Simulation summary

compound; symmetry; case; functional; result
cubic BN; F4̄3m, No. 216; primary N recoil, 4-fold coordinated by B, 184 atoms in the cell, 0 K, knock-on direction ≈3° from [111] and 68° from an outward bond vector, B atom 4.7 Å ahead and 0.2 Å off that line; r²SCAN molecular dynamics; "largest single-atom E_kin excluding the struck atom, following a recoil of 32.6 eV 2.7 eV; largest single-atom E_kin excluding the struck atom, following a recoil of 35.7 eV 2.0 eV"
HfO₂; -; primary O recoil, monoclinic (baddeleyite), β = 99° with a < b < c, 3-coordinated by Hf, N = 192, T = 0 K, recoil direction d = [-0.48 0.21 1], 46° from the direction to a bonded neighbour, 1.1 Å miss distance from the O atom 2.5 Å ahead; r²SCAN molecular dynamics; "largest single-atom E_kin excluding the struck atom, following a recoil of 35.7 eV 4.8 eV; largest single-atom E_kin excluding the struck atom, following a recoil of 42.8 eV 7.6 eV; largest single-atom E_kin excluding the struck atom, following a recoil of 51.4 eV 10.8 eV; largest single-atom E_kin excluding the struck atom, following a recoil of 61.6 eV 13.3 eV; largest single-atom E_kin excluding the struck atom, following a recoil of 74 eV 14.4 eV"
WS₂; -; primary W recoil, 2H polytype, bonded to 6 S, 150-atom supercell at 0 K, r2SCAN+rVV10 lattice, recoil along [-1 0.52 0.48 0.11], 36° off a bond direction, passing 0.9 Å from the W atom 3.0 Å ahead; r²SCAN molecular dynamics; "largest single-atom E_kin excluding the struck atom, following a recoil of 32.6 eV 10.4 eV; largest single-atom E_kin excluding the struck atom, following a recoil of 35.7 eV 11.8 eV"